Computed values

With PBEsol on HSE06 geometries, we obtain for manganese substituting for silicon in 4H-SiC (4H host, h site of the Si sublattice, -2 charge state, spin-5/2, near-C3v symmetry) a total carbon spin population of 0.59 electrons, a total manganese spin population of 3.93 electrons and a total silicon spin population of 0.48 electrons.